Computed values

1T-TaS2 | r2SCAN+D3(BJ) | density of states N(E) averaged over approximately EF ± 0.4 eV: 0.458 states/eV per atom
MgLaNi4 [F-43m], neutral La vacancy, 24-atom cell | TPSS | density of states N(E) averaged over approximately EF ± 0.4 eV: 0.990 states/eV per atom